First-principles data

KCrC4H4O10 (C2/m, #12), neutral O vacancy (site 2 of 3), calculated in a cell of 40 atoms by PBEsol+DMFT → largest lasting moment of a d shell in the paramagnet 3.069 μB, largest instantaneous moment of a d shell 3.235 μB
Pb2CaBr6, nanosheet by HISS → calculated widest gap near the Fermi level 4.275 eV, calculated gap between filled and empty levels 4.275 eV
ordered Ba0.5Sr0.25Ca0.25 (P4mm, #99), (110) slab, 6.8 Å thick film by r2SCAN → work function 2.36 eV
CoK2F6 (Fm-3m, #225) by rSCAN (remark: doubtful: it includes the strain energy of another functional's geometry) → energy of formation -2.47 eV per atom
IrSr3N3 (P63/m, #176), O on the N site, 1/12 substitution by TM (remark: doubtful: it includes the strain energy of another functional's geometry) → substitution energy -2.85 eV
PdTiMg (P4/nmm, #129), neutral Mg vacancy, pure-element reservoirs, 54-atom supercell by SevenNet-l3i5 (machine-learned potential) (remark: doubtful: it relaxed to a cell whose proportions differ from the given one's by over 8%) → defect formation energy 0.99 eV
SnY3Te2 (C2/c, #15), Se on the Te site (site 2 of 2), 1/12 substitution by optB88-vdW → density of states within about 0.4 eV of the Fermi level 0.335 states/eV per atom
TeSe2 (C2, #5), neutral Se vacancy, calculated in a cell of 24 atoms by r2SCAN+D3(BJ) → mean outward shift of the defect site's first shell of neighbours -0.091 Å, largest shift of a host atom 0.936 Å
AgBC4PN3 (R3m, #160) by PBEsol (remark: doubtful) → mean electron mass 3.24 electron masses
Mo3V2Nb4 (P-3m1, #164), (11-20) slab, 4.5 Å thick film by r2SCAN → calculated band gap 0.00 eV
CrMo (Fd-3m, #227), (311) slab, 3.6 Å thick film by r2SCAN (remark: doubtful) → mean distance to the nearest neighbour 2.300 Å, distance between the film's outermost nuclei 2.155 Å, shortest distance between two atoms 2.182 Å
CoAc4Cl5 (C2/m, #12) by PBEsol → density of states within about 0.4 eV of the Fermi level 0.426 states/eV per atom